Relaxed structures from a DFT study of randomly placed Pd atoms on Ta sites in Ta (Im-3m); 3.0 per 100 lattice sites

They can include metastable forms, forms that only their symmetry keeps from distorting, and reference structures, such as a clean host or a free molecule. Many lattices were held, and may come from another functional. Learned potentials proposed many of the starting structures, and made any amorphous part.

A periodic cell (6 Pd and 194 Ta atoms), relaxed in PBEsol with the lattice free:
200
Lattice="-3.2648 -6.5333 -13.066 3.2561 -13.0695 6.5366 -14.7128 -1.6446 4.9107" pbc="T T T"
Ta -4.882 -8.172 -11.438
Ta -6.537 -9.8 -9.799
Ta -3.261 -9.807 -9.81
Ta -6.543 -6.539 -9.802
Ta -3.255 -6.535 -9.806
Ta -1.64 -14.705 -8.164
Ta -8.19 -11.434 -8.184
Ta -4.918 -11.438 -8.161
Ta -11.445 -8.171 -8.166
Ta -8.199 -8.179 -8.171
Ta -4.906 -8.174 -8.164
Ta -4.904 -4.903 -8.166
Ta -1.631 -11.433 -8.147
Ta -14.703 -8.165 -8.147
Ta -9.838 -9.8 -6.554
Ta -6.56 -16.342 -6.528
Ta -3.287 -16.342 -6.529
Ta -13.075 -13.068 -6.537
Ta -9.816 -13.082 -6.537
Ta -6.546 -13.076 -6.546
Ta -3.289 -13.071 -6.529
Ta -16.326 -9.82 -6.543
Ta -13.06 -9.825 -6.508
Ta -6.548 -9.8 -6.542
Ta -3.277 -9.801 -6.524
Ta -13.068 -6.57 -6.545
Ta -9.818 -6.543 -6.533
Ta -6.551 -6.55 -6.527
Ta -3.267 -6.537 -6.532
Ta -8.191 -17.977 -4.858
Ta -4.932 -17.985 -4.892
Ta -1.641 -17.973 -4.904
Ta -14.712 -14.708 -4.897
Ta -11.43 -14.702 -4.89
Ta -8.184 -14.698 -4.89
Ta -4.928 -14.699 -4.895
Ta -1.658 -14.703 -4.897
Ta -14.722 -11.451 -4.9
Ta -11.455 -11.442 -4.895
Pd -8.19 -11.436 -4.895
Ta -4.902 -11.437 -4.91
Ta -1.625 -11.437 -4.896
Ta -14.701 -8.175 -4.903
Ta -11.443 -8.185 -4.896
Ta -8.185 -8.162 -4.896
Ta -4.92 -8.18 -4.897
Ta -1.634 -8.167 -4.89
Ta -8.19 -4.907 -4.905
Ta -4.911 -4.904 -4.893
Ta -1.618 -4.896 -4.885
Ta -13.066 -16.348 -3.253
Ta -9.801 -16.328 -3.279
Ta -6.561 -16.336 -3.26
Ta -3.288 -16.336 -3.261
Ta 0.003 -16.336 -3.269
Ta -13.071 -13.075 -3.256
Ta -6.542 -13.068 -3.253
Ta -3.292 -13.066 -3.256
Ta 0.001 -13.074 -3.262
Ta -16.338 -9.81 -3.251
Ta -3.285 -9.807 -3.258
Ta -16.332 -6.543 -3.26
Ta -13.062 -6.526 -3.283
Ta -9.81 -6.544 -3.26
Ta -6.558 -6.546 -3.263
Ta -3.272 -6.536 -3.256
Ta -6.55 -3.258 -3.263
Ta -3.268 -3.272 -3.264
Ta -9.809 -19.616 -3.249
Ta -6.54 -19.603 -3.246
Ta -9.818 -13.083 -3.243
Ta -13.066 -9.816 -3.239
Ta -9.82 -9.799 -3.249
Ta -6.542 -9.802 -3.245
Ta -8.178 -18.003 -1.65
Ta -14.702 -17.983 -1.619
Ta -11.44 -17.99 -1.633
Ta -4.926 -17.971 -1.628
Ta -14.701 -14.716 -1.617
Ta -11.448 -14.701 -1.633
Ta -8.176 -14.694 -1.646
Ta -4.924 -14.7 -1.621
Ta -1.647 -14.702 -1.631
Ta -14.707 -11.446 -1.614
Ta -11.431 -11.447 -1.62
Ta -8.177 -11.44 -1.597
Ta -4.927 -11.438 -1.65
Ta -1.65 -11.438 -1.622
Ta -14.698 -8.167 -1.615
Ta -11.438 -8.167 -1.613
Ta -8.184 -8.175 -1.625
Ta -4.92 -8.181 -1.614
Ta -1.638 -8.168 -1.628
Ta -14.693 -4.909 -1.618
Ta -11.436 -4.899 -1.616
Ta -8.182 -4.888 -1.605
Ta -4.932 -4.903 -1.632
Ta -1.652 -4.903 -1.626
Ta -1.642 -1.645 -1.632
Ta -13.068 -19.605 0.012
Ta -13.082 -16.349 0.005
Pd -9.8 -16.343 0.002
Ta -6.543 -16.334 0.005
Ta -3.275 -16.333 0
Ta -0.007 -16.336 0.009
Ta -13.07 -13.089 0.015
Ta -9.803 -13.064 0.008
Ta -6.571 -13.082 -0.009
Ta -3.276 -13.07 -0.005
Ta -0.01 -13.072 0.01
Ta -13.074 -9.798 0.024
Ta -9.806 -9.793 0.013
Ta -6.561 -9.797 -0.001
Ta -3.277 -9.799 -0.001
Ta -0.008 -9.8 0.001
Ta -13.075 -6.544 0.002
Ta -9.817 -6.516 0.036
Ta -6.555 -6.533 0.014
Ta -3.278 -6.542 0.005
Ta -0.009 -6.543 0.01
Ta -9.802 -3.271 0.014
Ta -6.544 -3.278 -0.006
Ta -3.275 -3.266 0
Ta 0.007 -3.265 0.008
Ta -11.444 -17.986 1.649
Ta -8.172 -17.985 1.641
Ta -8.164 -14.692 1.646
Ta -4.925 -14.719 1.614
Ta -1.657 -14.694 1.64
Ta 1.632 -14.706 1.647
Ta -11.458 -11.446 1.648
Pd -4.923 -11.443 1.632
Ta -1.635 -11.437 1.639
Ta -14.723 -8.187 1.648
Ta -11.437 -8.178 1.644
Ta -4.921 -8.152 1.635
Ta -1.654 -8.174 1.636
Ta -14.71 -4.907 1.646
Ta -11.445 -4.914 1.64
Ta -4.93 -4.872 1.619
Ta -1.631 -4.901 1.625
Pd -8.159 -1.617 1.627
Ta -4.899 -1.643 1.641
Ta -11.445 -14.71 1.652
Ta -14.708 -11.442 1.658
Ta -8.197 -11.448 1.654
Ta -8.186 -8.173 1.656
Ta -8.193 -4.891 1.652
Ta -13.071 -16.347 3.276
Ta -9.802 -16.343 3.292
Ta -6.557 -16.332 3.258
Ta -13.077 -13.1 3.285
Ta -9.803 -13.087 3.272
Ta -6.553 -13.082 3.287
Ta -3.285 -13.079 3.284
Ta -0.024 -13.068 3.272
Ta -13.081 -9.83 3.277
Ta -9.811 -9.821 3.283
Ta -6.554 -9.799 3.284
Ta -3.282 -9.799 3.275
Ta -0.022 -9.802 3.267
Pd -13.082 -6.55 3.28
Ta -9.802 -6.544 3.272
Ta -6.543 -6.521 3.276
Ta -3.287 -6.536 3.27
Ta -0.004 -6.534 3.256
Ta -13.071 -3.268 3.273
Pd -9.819 -3.296 3.306
Ta -6.552 -3.272 3.272
Ta -11.432 -14.722 4.912
Ta -8.167 -14.717 4.929
Ta -4.93 -14.705 4.886
Ta -1.664 -14.705 4.912
Ta -4.921 -11.452 4.924
Ta -11.443 -11.447 4.915
Ta -8.172 -11.444 4.901
Ta -1.667 -11.438 4.902
Ta 1.627 -11.439 4.903
Ta -11.441 -8.179 4.915
Ta -8.19 -8.165 4.904
Ta -4.916 -8.171 4.901
Ta -1.652 -8.172 4.899
Ta -11.43 -4.901 4.905
Ta -8.164 -4.919 4.923
Ta -14.69 -1.657 4.903
Ta -6.56 -13.067 6.529
Ta -3.298 -13.076 6.535
Ta -0.024 -13.073 6.537
Ta -13.078 -9.809 6.537
Ta -9.807 -9.81 6.544
Ta -6.542 -9.808 6.52
Ta -9.788 -16.352 6.59
Ta -13.061 -13.086 6.556
Ta -9.8 -13.084 6.553
Ta -13.076 -6.546 6.554
Ta -11.438 -14.731 8.199
Ta -8.159 -14.726 8.195
Ta -8.162 -11.457 8.181
Ta -11.438 -11.448 8.177
Ta -9.79 -13.079 9.811

A periodic cell (6 Pd and 194 Ta atoms), relaxed in PBEsol with the lattice free:
200
Lattice="-0.0042 -6.5262 -13.0759 -13.0738 -6.5316 3.2674 -6.5386 13.0622 -6.5447" pbc="T T T"
Ta -8.179 4.9 -17.995
Ta -6.539 3.242 -16.353
Ta -13.075 3.265 -16.351
Ta -9.8 3.275 -16.354
Pd -6.542 6.532 -16.361
Ta -17.975 -1.64 -14.722
Ta -14.713 -1.648 -14.721
Ta -11.455 -1.637 -14.718
Ta -8.191 -1.639 -14.715
Pd -4.917 -1.637 -14.711
Ta -17.976 1.641 -14.732
Ta -14.716 1.62 -14.712
Ta -11.432 1.626 -14.724
Ta -8.161 1.625 -14.735
Ta -4.918 1.65 -14.719
Ta -11.433 4.898 -14.719
Ta -8.181 4.889 -14.714
Ta -13.089 -6.519 -13.081
Ta -9.813 -6.503 -13.069
Ta -6.542 -6.506 -13.079
Ta -3.273 -6.514 -13.074
Ta -16.356 -3.268 -13.083
Ta -13.077 -3.265 -13.073
Ta -9.805 -3.257 -13.07
Ta -6.563 -3.261 -13.056
Ta -3.273 -3.259 -13.073
Ta -16.33 -0.004 -13.085
Ta -13.057 -0.005 -13.081
Ta -9.8 -0.013 -13.071
Ta -6.552 0.012 -13.07
Ta -3.276 0.01 -13.069
Ta -16.353 3.252 -13.087
Ta -13.066 3.26 -13.081
Ta -9.797 3.256 -13.086
Ta -6.538 3.266 -13.086
Ta -9.798 6.527 -13.093
Ta -6.546 6.532 -13.068
Ta -6.539 9.781 -13.095
Ta -11.457 -4.901 -11.45
Ta -1.646 -4.887 -11.45
Ta -11.456 -1.625 -11.452
Ta -14.711 1.624 -11.458
Ta -8.177 1.636 -11.455
Ta -4.909 4.902 -11.455
Ta -14.704 -8.157 -11.441
Ta -8.183 -8.151 -11.437
Ta -11.432 -8.145 -11.439
Ta -4.898 -8.15 -11.442
Ta -14.72 -4.895 -11.429
Ta -8.17 -4.895 -11.447
Ta -4.91 -4.877 -11.44
Ta -17.973 -1.623 -11.445
Ta -14.711 -1.628 -11.442
Ta -8.16 -1.613 -11.44
Ta -4.919 -1.624 -11.426
Ta -1.644 -1.629 -11.448
Ta -17.969 1.637 -11.444
Ta -11.416 1.621 -11.423
Ta -4.919 1.63 -11.44
Ta -14.709 4.887 -11.449
Ta -11.437 4.894 -11.439
Ta -8.171 4.883 -11.432
Ta -8.174 8.154 -11.449
Ta -13.085 -9.797 -9.806
Ta -9.807 -9.811 -9.806
Ta -13.081 -6.517 -9.81
Ta -9.808 -6.535 -9.808
Ta -6.561 -6.511 -9.809
Ta -3.285 -6.521 -9.808
Ta -16.365 -3.267 -9.813
Ta -13.09 -3.256 -9.81
Pd -9.812 -3.252 -9.808
Ta -3.253 -3.263 -9.811
Ta -6.53 -3.246 -9.811
Ta -16.351 0.004 -9.811
Ta -13.057 -0.001 -9.804
Ta -9.815 0.013 -9.817
Ta -6.555 0.002 -9.808
Ta -3.283 0.006 -9.817
Ta -16.344 3.257 -9.811
Ta -13.055 3.255 -9.789
Ta -9.798 3.263 -9.804
Ta -6.526 3.28 -9.821
Ta -3.276 3.278 -9.811
Ta -13.079 6.53 -9.812
Ta -9.81 6.499 -9.79
Ta -6.54 6.522 -9.791
Ta -6.534 9.79 -9.805
Ta -11.443 -8.161 -8.176
Ta -8.177 -8.156 -8.174
Ta -14.71 -4.883 -8.182
Ta -11.451 -4.896 -8.168
Ta -8.165 -4.909 -8.168
Ta -4.903 -4.892 -8.178
Ta -1.645 -4.89 -8.167
Ta -14.704 -1.616 -8.171
Ta -11.426 -1.602 -8.171
Ta -8.172 -1.631 -8.158
Ta -4.926 -1.617 -8.163
Ta -1.631 -1.632 -8.182
Ta -17.981 1.623 -8.172
Ta -14.712 1.63 -8.188
Ta -11.429 1.635 -8.159
Pd -8.148 1.615 -8.2
Ta -4.895 1.643 -8.171
Ta -17.98 4.893 -8.185
Ta -14.706 4.877 -8.171
Ta -11.45 4.902 -8.189
Ta -8.173 4.888 -8.171
Ta -4.915 4.891 -8.189
Ta -11.437 8.159 -8.177
Ta -8.193 8.162 -8.165
Ta -4.927 8.154 -8.171
Ta -6.551 -3.252 -6.552
Ta -16.356 -0.011 -6.552
Ta -9.806 0.015 -6.557
Ta -13.084 3.261 -6.556
Ta -13.081 -9.78 -6.544
Ta -13.076 -6.512 -6.546
Ta -9.808 -6.518 -6.548
Ta -6.535 -6.537 -6.539
Ta -9.801 -3.255 -6.536
Ta -3.269 -3.265 -6.542
Ta -13.066 -3.248 -6.549
Ta -13.056 0.02 -6.548
Ta -6.524 0.001 -6.525
Ta -3.278 0.008 -6.546
Ta -16.367 3.265 -6.546
Pd -9.819 3.289 -6.519
Ta -6.543 3.269 -6.55
Ta -3.267 3.276 -6.542
Ta -16.339 6.517 -6.542
Ta -13.066 6.503 -6.543
Ta -9.801 6.538 -6.546
Ta -6.542 6.505 -6.538
Ta -9.807 9.811 -6.539
Ta -6.533 9.8 -6.538
Ta -11.438 -8.172 -4.911
Ta -14.691 -4.904 -4.913
Ta -11.438 -4.885 -4.919
Ta -8.171 -4.893 -4.909
Ta -4.907 -4.903 -4.907
Ta -14.707 -1.636 -4.915
Ta -11.442 -1.606 -4.918
Ta -8.181 -1.599 -4.93
Ta -4.901 -1.631 -4.908
Ta -1.638 -1.632 -4.903
Pd -14.716 1.625 -4.906
Ta -11.437 1.618 -4.896
Ta -8.168 1.641 -4.922
Ta -4.928 1.65 -4.917
Ta -1.64 1.643 -4.907
Ta -17.974 4.886 -4.906
Ta -14.705 4.898 -4.91
Ta -11.441 4.875 -4.914
Ta -8.15 4.904 -4.893
Ta -4.915 4.891 -4.918
Ta -14.705 8.17 -4.911
Ta -11.436 8.151 -4.908
Ta -8.17 8.16 -4.907
Ta -4.9 8.155 -4.907
Ta -13.072 -6.527 -3.271
Ta -9.799 -6.536 -3.27
Ta -9.808 -3.251 -3.264
Ta -6.543 -3.261 -3.272
Ta -3.272 -3.26 -3.273
Ta -13.071 -3.24 -3.28
Ta -16.365 -0.016 -3.263
Ta -13.071 -0.008 -3.262
Ta -9.812 0.028 -3.295
Ta -6.544 0.017 -3.276
Ta -3.279 0.02 -3.27
Ta -16.351 3.26 -3.267
Ta -13.071 3.261 -3.283
Ta -9.803 3.261 -3.278
Ta -6.562 3.262 -3.297
Ta -3.267 3.262 -3.282
Ta -16.347 6.516 -3.277
Ta -13.066 6.51 -3.283
Ta -9.799 6.508 -3.285
Ta -6.541 6.526 -3.28
Ta -11.437 -4.889 -1.635
Ta -8.17 -4.898 -1.632
Ta -14.716 -1.615 -1.642
Ta -11.439 -1.621 -1.637
Ta -8.174 -1.613 -1.641
Ta -4.915 -1.63 -1.636
Ta -1.634 -1.63 -1.629
Ta -14.718 1.63 -1.625
Ta -11.449 1.64 -1.646
Ta -4.909 1.631 -1.636
Ta -1.646 1.647 -1.634
Ta -8.178 1.655 -1.629
Ta -13.078 -6.526 -0.015
Ta -13.085 -3.256 0
Ta -9.806 -3.257 -0.005
Ta -6.537 -3.26 0.003
Ta -16.338 0.006 -0.014
Ta -11.441 -4.9 1.638
Ta -13.074 -6.53 3.249

A periodic cell (6 Pd and 194 Ta atoms), relaxed in PBEsol with the lattice free:
200
Lattice="0.0058 -6.5264 13.0588 -0.0042 -13.0609 -6.5333 16.3432 0.0013 0.0079" pbc="T T T"
Ta 6.529 -13.059 -6.527
Ta 8.152 -11.477 -4.875
Ta 1.646 -11.428 -4.895
Ta 4.897 -11.407 -4.9
Ta 11.422 -11.443 -4.892
Ta 14.698 -11.427 -4.889
Ta 0.004 -13.066 -3.276
Ta 3.273 -13.071 -3.27
Ta 6.53 -13.066 -3.279
Ta 9.782 -13.08 -3.258
Ta 13.04 -13.079 -3.266
Ta 0.005 -9.787 -3.27
Ta 3.273 -9.813 -3.268
Ta 6.522 -9.789 -3.267
Ta 9.786 -9.794 -3.265
Ta 13.056 -9.791 -3.26
Pd 3.273 -6.525 -3.256
Ta 16.33 -6.525 -3.253
Ta 6.537 -6.526 -3.246
Ta 1.634 -14.695 -1.652
Ta 4.914 -11.441 -1.656
Ta 8.152 -8.115 -1.652
Ta 4.909 -14.703 -1.645
Pd 8.154 -14.677 -1.61
Ta 11.425 -14.7 -1.636
Ta 14.706 -14.696 -1.64
Ta 11.411 -11.452 -1.64
Ta 1.641 -11.421 -1.645
Ta 8.171 -11.412 -1.645
Ta 14.703 -11.433 -1.639
Ta 1.63 -8.169 -1.626
Ta 4.906 -8.168 -1.619
Ta 14.71 -8.154 -1.633
Ta 11.425 -8.143 -1.632
Ta 1.633 -4.894 -1.624
Ta 4.931 -4.874 -1.636
Ta 8.165 -4.887 -1.629
Ta 11.439 -4.899 -1.608
Ta 14.704 -4.891 -1.624
Ta -0.001 -13.062 -0.013
Ta 3.29 -13.071 -0.02
Ta 6.544 -13.069 -0.023
Ta 9.813 -13.055 0.007
Ta 13.059 -13.061 -0.003
Ta 0.002 -9.797 -0.004
Ta 3.278 -9.79 -0.019
Ta 6.541 -9.798 -0.01
Ta 9.795 -9.791 -0.016
Ta 13.062 -9.788 -0.006
Ta 0.008 -6.527 -0.008
Ta 3.282 -6.511 0.015
Ta 6.528 -6.517 -0.01
Ta 9.797 -6.497 -0.008
Ta 13.069 -6.525 0.008
Ta 0.01 -3.261 0
Ta 3.276 -3.283 -0.024
Ta 6.563 -3.266 0.004
Ta 9.779 -3.261 0.011
Ta 13.049 -3.265 0.005
Ta 0.011 -0.005 0.002
Ta 9.783 -0.031 0.026
Ta 1.642 -14.69 1.625
Ta 4.923 -14.692 1.634
Ta 8.177 -14.7 1.648
Ta 11.42 -14.693 1.613
Ta 14.7 -14.696 1.63
Ta 1.644 -11.428 1.621
Ta 4.91 -11.428 1.617
Ta 8.167 -11.442 1.598
Ta 11.433 -11.424 1.632
Ta 14.707 -11.427 1.631
Ta 1.647 -8.16 1.623
Ta 4.917 -8.168 1.623
Ta 14.702 -8.155 1.634
Ta 8.176 -8.149 1.626
Ta 11.425 -8.15 1.63
Ta 1.658 -4.892 1.623
Ta 4.919 -4.905 1.62
Ta 8.16 -4.882 1.632
Ta 11.429 -4.892 1.637
Ta 14.704 -4.894 1.635
Ta 1.634 -1.636 1.625
Pd 4.907 -1.647 1.622
Ta 8.178 -1.645 1.64
Ta 11.45 -1.626 1.625
Ta 14.683 -1.638 1.635
Ta 3.282 -13.061 3.245
Ta 0.005 -16.324 3.267
Ta 3.278 -16.325 3.268
Ta 6.541 -16.319 3.271
Ta 9.795 -16.3 3.277
Ta 13.066 -16.318 3.266
Ta 6.541 -13.06 3.267
Ta 9.8 -13.058 3.267
Ta 13.067 -13.057 3.269
Ta 16.341 -13.057 3.269
Ta 0.004 -9.791 3.262
Ta 3.277 -9.794 3.263
Ta 6.541 -9.799 3.263
Ta 9.797 -9.818 3.258
Ta 13.067 -9.797 3.268
Ta 0.004 -6.53 3.257
Ta 3.29 -6.518 3.277
Ta 6.564 -6.497 3.262
Ta 9.796 -6.545 3.275
Ta 13.056 -6.519 3.272
Ta 0.031 -3.267 3.254
Ta 3.277 -3.269 3.265
Ta 6.557 -3.259 3.278
Pd 9.827 -3.284 3.252
Ta 13.082 -3.261 3.275
Ta 1.648 -17.953 4.898
Ta 4.917 -17.967 4.91
Ta 8.171 -17.963 4.906
Ta 11.422 -17.968 4.907
Ta 14.703 -17.958 4.905
Ta 1.645 -14.685 4.91
Ta 4.908 -14.684 4.913
Ta 8.169 -14.678 4.935
Ta 11.436 -14.695 4.904
Ta 14.71 -14.684 4.91
Ta 1.646 -11.433 4.907
Ta 4.917 -11.428 4.917
Ta 8.177 -11.422 4.888
Ta 11.421 -11.424 4.921
Ta 14.703 -11.423 4.91
Ta 1.645 -8.162 4.898
Ta 4.914 -8.155 4.891
Ta 8.178 -8.176 4.91
Ta 11.431 -8.157 4.904
Ta 14.707 -8.165 4.907
Ta 1.649 -4.892 4.89
Ta 4.943 -4.876 4.887
Ta 8.188 -4.9 4.901
Ta 11.446 -4.909 4.914
Ta 14.699 -4.893 4.897
Ta 0.003 -16.321 6.53
Ta 3.282 -16.317 6.55
Ta 6.541 -16.326 6.547
Ta 13.065 -16.318 6.543
Ta 0.005 -13.054 6.543
Ta 3.281 -13.052 6.525
Ta 9.816 -13.063 6.53
Ta 13.063 -13.052 6.541
Ta 0.002 -9.796 6.533
Ta 3.287 -9.801 6.541
Ta 6.54 -9.775 6.515
Ta 9.801 -9.794 6.539
Ta 0.005 -6.529 6.531
Ta 3.288 -6.526 6.527
Ta 6.55 -6.53 6.532
Ta 9.803 -6.527 6.532
Ta 13.075 -6.529 6.537
Ta 0.007 -3.261 6.523
Ta 3.298 -3.258 6.513
Ta 6.541 -3.279 6.532
Ta 9.8 -3.26 6.526
Ta 13.05 -3.265 6.519
Ta 9.794 -16.321 6.55
Ta 6.54 -13.049 6.555
Ta 13.048 -9.793 6.556
Pd 8.149 -11.44 8.144
Ta 1.633 -14.694 8.159
Ta 4.918 -14.662 8.164
Ta 8.169 -14.693 8.181
Ta 11.417 -14.665 8.175
Ta 14.712 -14.68 8.176
Ta 1.628 -11.417 8.159
Ta 4.906 -11.407 8.165
Ta 11.423 -11.411 8.174
Ta 14.719 -11.42 8.181
Ta 1.649 -8.171 8.171
Ta 4.941 -8.182 8.151
Ta 8.181 -8.163 8.17
Ta 14.699 -8.16 8.175
Ta 11.441 -8.145 8.157
Ta 1.65 -4.893 8.164
Ta 4.918 -4.898 8.17
Ta 8.18 -4.88 8.153
Ta 11.431 -4.897 8.164
Ta 14.706 -4.892 8.168
Ta 9.807 -13.037 9.796
Ta 13.033 -13.033 9.8
Ta 0.033 -9.797 9.8
Ta 3.282 -9.781 9.8
Ta 6.549 -9.8 9.797
Pd 9.824 -9.764 9.82
Ta 13.083 -9.794 9.796
Ta 6.564 -6.554 9.805
Ta 0.004 -6.528 9.801
Ta 3.292 -6.518 9.799
Ta 9.796 -6.512 9.793
Ta 13.055 -6.537 9.8
Ta 1.66 -8.167 11.426
Ta 4.921 -8.171 11.412
Ta 8.158 -8.159 11.447
Ta 11.429 -8.161 11.438
Ta 14.704 -8.162 11.432
Ta 3.273 -6.529 13.049
Ta 13.073 -6.53 13.061
